First-principles data

La2Bi4O6Te3 [C2/m, monoclinic] by r2SCAN+D4 => net magnetic moment 0.00 μB/atom
W-Ga compound W4Ga [R-3m, rhombohedral] by r²SCAN => net magnetic moment 0.00 μB/atom
lead(II,IV) oxide [C2/m, monoclinic] by r2SCAN+rVV10 => net magnetic moment 0.00 μB/atom
strontium chromium ruthenium oxide Sr5Cr3Ru3O17 [Cm, monoclinic] by r²SCAN => net magnetic moment 0.00 μB/atom
rubidium palladium fluoride Rb2PdF6 [Fm-3m, cubic] by HSE06 => net magnetic moment 0.00 μB/atom
Lu-Mg-Rh-Sn compound LuMgRh4Sn2 [R-3m, rhombohedral] by r²SCAN => net magnetic moment 0.10 μB/atom
potassium nickel oxide K2Ni3O4 [R-3m, rhombohedral] by r²SCAN => net magnetic moment 0.00 μB/atom
SrGaSiH [P-3m1, trigonal] by r²SCAN => net magnetic moment 0.00 μB/atom
vanadium tin carbide V5SnC3 [Pmn2_1, orthorhombic] by PBE => net magnetic moment 0.00 μB/atom
Zr-Pt-Ga compound Zr3Pt2Ga [Fd-3m, cubic] by r²SCAN (remark: the magnetic order is undecided) => net magnetic moment 0.22 μB/atom
pseudobrookite-type iron dititanate by r2SCAN+U => net magnetic moment 0.00 μB/atom
KMnFeF6 [F-43m] by r2SCAN+rVV10 => net magnetic moment 0.00 μB/atom